Simulation summary

With LAK with a full core hole on r²SCAN geometries, we obtain for an O atom (neighbours Zn at 1.94 Å (which has 4 O), Zn at 1.95 Å (4 O), In at 2.11 Å (5 O), Zn at 2.33 Å (5 O)) in amorphous InGaZnO4 (defect-free, quenched sample 1, 1 eV broadening, energy scale calibrated to ZnO's measured peak) (remark: not checked against measurements; a learned potential made the glass) an oxygen K-edge photoabsorption cross section at peak 1 of 2 of 1.08 Mb and a σ_peak (O K-edge, 2nd of 2 peaks) of 0.44 Mb.